Computed values

| Compound | Space group | Case | Method | Remark | Result |
|---|---|---|---|---|---|
| TiTaZnC | R3m, no. 160 | - | LDA | doubtful: it includes the strain energy of another functional's geometry | formation energy -0.5 eV/atom |
| Hf<sub>4</sub>ZrC<sub>2</sub>N<sub>3</sub> | I4mm, no. 107 | V<sub>Zr</sub><sup>0</sup>, supercell size: 50 atoms | SG4 | - | density of states within about 0.4 eV of the Fermi level 0.252 states/eV per atom |
| Ti<sub>2</sub>TaMn | P4/mmm, no. 123 | (110) slab, film thickness 12.6 Å | optB88-vdW | doubtful: it includes the strain energy of another functional's geometry | surface energy 2.3 J/m2 |
| Nb<sub>5</sub>Bi | Cmmm, no. 65 | (100) slab, film thickness 6.9 Å | GGA-PBEsol | doubtful | density of states within about 0.2 eV of the Fermi level 0.915 states/eV per atom |
| TbRu2P2(100) | I4/mmm | 6.0 Å thick layer | PET-OMat-S (machine-learned potential) | - | surface energy 1.8 J/m2 |
| Sc<sub>3</sub>As<sub>2</sub>S | Immm, no. 71 | (010) slab, film thickness 8.0 Å | LDA | doubtful: it includes the strain energy of another functional's geometry | surface energy 0.9 J/m2 |
| YGe<sub>2</sub>NbO<sub>8</sub> | I-4m2, no. 119 | Sb<sub>Ge</sub> (site 1 of 2), substitution level 1/6 | r²SCAN | doubtful: the run may have ended in a false, metastable or unconverged electronic or spin state | net spin moment of the cell 0.111 μB; largest spin moment on one atom 0.023 μB |
| BaGaAl | P-6m2 | - | vdW-DF-C09 | doubtful: it includes the strain energy of another functional's geometry | formation energy -0.4 eV/atom |
| MnCoPd<sub>3</sub>Ni<sub>3</sub> | P4mm, no. 99 | Zn<sub>Ni</sub> (next to 2 Co, 2 Mn, 6 Ni and 2 Pd), substitution level 1/12 | r²SCAN | doubtful | substitution energy -0.5 eV |
| LaPdBi<sub>2</sub> | C2/m, no. 12 | - | BEEF-vdW | - | density of states within about 0.4 eV of the Fermi level 0.584 states/eV per atom |
| Ta<sub>3</sub>V<sub>8</sub>Au | P3m1, no. 156 | - | HSE | - | formation energy -0.1 eV/atom |
| Zr<sub>3</sub>TiMo<sub>2</sub>N<sub>6</sub> | P-1, no. 2 | Mo<sub>Zr</sub><sup>0</sup> (site 2 of 2), vs. pure elements, 36 atoms/cell | HSE | doubtful: it includes the strain energy of another functional's geometry | formation energy 2.8 eV |
| VW2GeSi5 | I4mm | Ta substituting for V, 1 in 4 | r2SCAN+SOC | - | density of states within about 0.4 eV of the Fermi level 0.230 states/eV per atom |
| NaCdSbS<sub>3</sub> | C2/c, no. 15 | V<sub>Cd</sub><sup>0</sup> (site 1 of 2), vs. pure elements, 24 atoms/cell | r²SCAN | - | formation energy 3.5 eV |
| Sc<sub>2</sub>SeS | P6<sub>3</sub>/mmc, no. 194 | - | SevenNet-l3i5 (machine-learned potential) | - | bulk modulus 87 GPa |
| Zn<sub>3</sub>Tl<sub>2</sub>Se<sub>6</sub> | R3, no. 146 | - | BEEF-vdW | doubtful: so small a gap may close between the k-points | calculated band gap 0.1 eV |